Calculated properties

crystal	space group	case	functional	remark	result	expt.
SrLa2ZrO6	R-3	-	SevenNet-l3i5 (machine-learned potential)	-	Hill shear modulus 49.25 GPa; E_Hill 125.3 GPa; stiffness matrix element C11 188.1 GPa; stiffness matrix element C12 83.94 GPa; stiffness matrix element C13 40.57 GPa; stiffness matrix element C33 139.4 GPa	-
rhombohedral HgIrF₆	R3̄	-	SevenNet-0 (machine-learned potential)	-	Hill shear modulus 7.29 GPa; E_Hill 18.32 GPa; stiffness matrix element C11 18.43 GPa; stiffness matrix element C12 2.53 GPa; stiffness matrix element C13 13.52 GPa; stiffness matrix element C33 38.68 GPa	-
tetragonal InMnGe	P4/nmm	-	PET-OMat-S (machine-learned potential)	-	Hill shear modulus 40.96 GPa; E_Hill 99.40 GPa; stiffness matrix element C11 91.05 GPa; stiffness matrix element C12 41.64 GPa; stiffness matrix element C13 25.97 GPa; stiffness matrix element C33 158.9 GPa	-
PoBiBr	P3m1	-	rev-vdW-DF2	-	Hill shear modulus 13.18 GPa; E_Hill 33.63 GPa; stiffness matrix element C11 50.72 GPa; stiffness matrix element C12 15.26 GPa; stiffness matrix element C13 16.54 GPa	-
AlCoNiCu	Pmmm	-	SevenNet-0 (machine-learned potential)	doubtful: it relaxed to a cell whose proportions differ from the given one's by over 8%	Hill shear modulus 53.62 GPa; E_Hill 144.5 GPa; VRH Poisson's ratio 0.348; vL (polycrystal) 5.551 km/s; transverse elastic wave velocity in the polycrystal 2.682 km/s; Debye temperature from elastic constants 396.6 K	-
tetragonal ordered TiIn₀.₅Ga₀.₅	P4/mmm	-	PET-OMAD-S (machine-learned potential)	-	Hill shear modulus 52.17 GPa; E_Hill 134.9 GPa; stiffness matrix element C11 183.8 GPa; stiffness matrix element C12 62.53 GPa; stiffness matrix element C13 80.98 GPa; stiffness matrix element C33 160.4 GPa	-
triclinic AlGaV₂O₈	P1̄	-	PET-OMAD-S (machine-learned potential)	-	Hill shear modulus 87.41 GPa; E_Hill 221.3 GPa; VRH Poisson's ratio 0.266; vL (polycrystal) 7.584 km/s; transverse elastic wave velocity in the polycrystal 4.285 km/s; Debye temperature from elastic constants 670.1 K	-
cubic Pb₂FeAsO₆	Fm3̄m	-	PET-OMat-S (machine-learned potential)	not the ground state	Hill shear modulus 74.92 GPa; E_Hill 194.2 GPa; stiffness matrix element C11 229.3 GPa; stiffness matrix element C12 123.4 GPa; stiffness matrix element C44 94.52 GPa; VRH Poisson's ratio 0.296	-
cubic Fe₄PtPd	F4̄3m	-	EAM (force field)	-	Hill shear modulus 86.65 GPa; E_Hill 229.2 GPa; stiffness matrix element C11 309.9 GPa; stiffness matrix element C12 168.3 GPa; stiffness matrix element C44 99.17 GPa; VRH Poisson's ratio 0.323	-
germanium disulfide-II	-	-	PBEsol	-	Hill shear modulus 14.21 GPa; E_Hill 34.96 GPa; stiffness matrix element C11 41.51 GPa; stiffness matrix element C12 -1.38 GPa; stiffness matrix element C13 23.27 GPa	GeS2 (amorphous): shear modulus = 8.9 GPa, Young's modulus = 20 GPa
orthorhombic HfZrSn₂As₂	Ima2	-	SevenNet-l3i5 (machine-learned potential)	-	Hill shear modulus 28.83 GPa; E_Hill 79.63 GPa; highest zone-center phonon frequency of the computed cell 206.7 1/cm; energy relative to the ordered P4mm structure -0.859 meV atom⁻¹; VRH Poisson's ratio 0.381; vL (polycrystal) 4.166 km/s	-
Ga4InAs2Sb3	Imm2	-	SevenNet-0+D3(BJ) (machine-learned potential)	-	Hill shear modulus 15.72 GPa; E_Hill 42.55 GPa; VRH Poisson's ratio 0.354; hardness (Vickers, empirical estimate) 2.373 GPa; vL (polycrystal) 3.548 km/s; transverse elastic wave velocity in the polycrystal 1.688 km/s	-
rhombohedral Rb₃K₂CuAsP	R3̄m	R3̄m-type order, 100% pairs of dissimilar atoms	PET-MAD-S 1.6 (machine-learned potential)	-	Hill shear modulus 9.59 GPa; E_Hill 24.82 GPa; highest zone-center phonon frequency of the computed cell 331.1 1/cm; energy relative to the ordered R3m structure -0.088 meV atom⁻¹; VRH Poisson's ratio 0.294; vL (polycrystal) 3.150 km/s	-
tetragonal ordered AlP₀.₂Sb₀.₈	I4̄	-	PET-MAD-S 1.6 (machine-learned potential)	-	Hill shear modulus 31.33 GPa; E_Hill 79.14 GPa; stiffness matrix element C11 90.20 GPa; stiffness matrix element C12 34.85 GPa; stiffness matrix element C13 41.84 GPa; stiffness matrix element C33 83.94 GPa	-
Pt5CuP	P4/mmm	on the lattice of Pt5AgP	PET-OMat-S (machine-learned potential)	-	Hill shear modulus 48.25 GPa; E_Hill 132.0 GPa; stiffness matrix element C11 223.3 GPa; stiffness matrix element C12 164.3 GPa; stiffness matrix element C13 126.4 GPa; stiffness matrix element C33 220.2 GPa	-
trigonal W₂Mo₂S₅Te₃	P3m1	-	PET-OMat-S+D3(BJ) (machine-learned potential)	-	Hill shear modulus 41.39 GPa; E_Hill 101.4 GPa; stiffness matrix element C11 191.1 GPa; stiffness matrix element C12 49.15 GPa; stiffness matrix element C13 19.88 GPa; stiffness matrix element C33 69.13 GPa	-
hexagonal CoGa₂Al₆	P6̄2m	-	MACE-MPA-0 (machine-learned potential)	-	Hill shear modulus 21.44 GPa; E_Hill 59.07 GPa; stiffness matrix element C11 120.4 GPa; stiffness matrix element C12 71.87 GPa; stiffness matrix element C13 69.48 GPa; stiffness matrix element C33 82.04 GPa	-
rhombohedral Rb₄BeAsP	R3m	-	PET-OMAD-S (machine-learned potential)	-	Hill shear modulus 6.75 GPa; E_Hill 17.70 GPa; stiffness matrix element C11 26.76 GPa; stiffness matrix element C12 11.51 GPa; stiffness matrix element C13 6.98 GPa; stiffness matrix element C33 36.41 GPa	-
orthorhombic Nb₂WMo₄	Fmm2	-	PET-OMAD-S (machine-learned potential)	-	Hill shear modulus 78.80 GPa; E_Hill 212.2 GPa; VRH Poisson's ratio 0.346; vL (polycrystal) 5.467 km/s; transverse elastic wave velocity in the polycrystal 2.651 km/s; Debye temperature from elastic constants 352.4 K	-
rhombohedral Ti₆Fe₇	R3̄m	-	MACE-MPA-0 (machine-learned potential)	-	Hill shear modulus 48.01 GPa; E_Hill 129.1 GPa; stiffness matrix element C11 233.9 GPa; stiffness matrix element C12 116.4 GPa; stiffness matrix element C13 99.83 GPa; stiffness matrix element C33 166.2 GPa	-
tetragonal Zr₄CN	I4̄m2	-	MACE-MPA-0 (machine-learned potential)	-	Hill shear modulus 73.75 GPa; E_Hill 188.8 GPa; stiffness matrix element C11 257.5 GPa; stiffness matrix element C12 97.79 GPa; stiffness matrix element C13 102.1 GPa; stiffness matrix element C33 184.0 GPa	-
tetragonal Mn₃CoNi₄	I4/mmm	-	SevenNet-0 (machine-learned potential)	doubtful: it relaxed to a cell whose proportions differ from the given one's by over 8%	Hill shear modulus 36.10 GPa; E_Hill 98.60 GPa; stiffness matrix element C11 159.4 GPa; stiffness matrix element C12 76.60 GPa; stiffness matrix element C13 131.3 GPa; stiffness matrix element C33 183.7 GPa	-
Zn2SeTe	R3m	-	PBEsol	-	Hill shear modulus 25.80 GPa; E_Hill 67.17 GPa; stiffness matrix element C11 96.34 GPa; stiffness matrix element C12 38.58 GPa; stiffness matrix element C13 33.36 GPa	-
Ti5WMn4	P4/mmm	at 4 GPa	MACE-MPA-0 (machine-learned potential)	-	Hill shear modulus 53.43 GPa; E_Hill 146.5 GPa; stiffness matrix element C11 284.5 GPa; stiffness matrix element C12 140.2 GPa; stiffness matrix element C13 136.5 GPa; stiffness matrix element C33 303.6 GPa	-